Calculated properties

La6Cu2Zn in Immm by r²SCAN → mean Bader basin volume (La) 30.7 Å³, mean Bader basin volume (Cu) 25.2 Å³, mean Bader basin volume (Zn) 33.4 Å³
Ti4CuGa5 in No. 83 by r²SCAN → mean Bader basin volume (Ti) 11.6 Å³, mean Bader basin volume (Cu) 14.3 Å³, mean Bader basin volume (Ga) 18.0 Å³
Ca2Pd2Au5In in No. 127 by r²SCAN → mean Bader basin volume (Ca) 13.2 Å³, mean Bader basin volume (Pd) 18.0 Å³, mean Bader basin volume (Au) 23.3 Å³, mean Bader basin volume (In) 19.1 Å³
Nb3V2Ge3 in No. 193 by r²SCAN → mean Bader basin volume (Nb) 15.9 Å³, mean Bader basin volume (V) 10.8 Å³, mean Bader basin volume (Ge) 18.1 Å³
Ag2CdSiSe2S2 in No. 42 by r²SCAN → mean Bader basin volume (Ag) 22.8 Å³, mean Bader basin volume (Cd) 21.4 Å³, mean Bader basin volume (Si) 7.3 Å³, mean Bader basin volume (Se) 31.2 Å³, mean Bader basin volume (S) 27.3 Å³
Tb4Rh7Sb6 in No. 229 by r²SCAN → mean Bader basin volume (Tb) 16.1 Å³, mean Bader basin volume (Rh) 19.4 Å³, mean Bader basin volume (Sb) 22.4 Å³
Hf2RhPd5 in No. 55 by r²SCAN → mean Bader basin volume (Hf) 12.3 Å³, mean Bader basin volume (Rh) 17.0 Å³, mean Bader basin volume (Pd) 16.7 Å³
VAu3 in No. 123 by r²SCAN → mean Bader basin volume (V) 10.7 Å³, mean Bader basin volume (Au) 18.9 Å³
Rb2S3 in No. 36 by r2SCAN+rVV10 → mean Bader basin volume (Rb) 27.8 Å³, mean Bader basin volume (S) 30.6 Å³
Rb2HgPoS in P21/m by r2SCAN+rVV10 → mean Bader basin volume (Rb) 30.9 Å³, mean Bader basin volume (Hg) 34.0 Å³, mean Bader basin volume (Po) 59.9 Å³, mean Bader basin volume (S) 38.6 Å³
Y5Ge2Sb in No. 140 by r²SCAN → mean Bader basin volume (Y) 19.3 Å³, mean Bader basin volume (Ge) 32.9 Å³, mean Bader basin volume (Sb) 44.3 Å³
Sr3Pd20Ge6 in No. 225 by r²SCAN → mean Bader basin volume (Sr) 16.5 Å³, mean Bader basin volume (Pd) 18.4 Å³, mean Bader basin volume (Ge) 12.5 Å³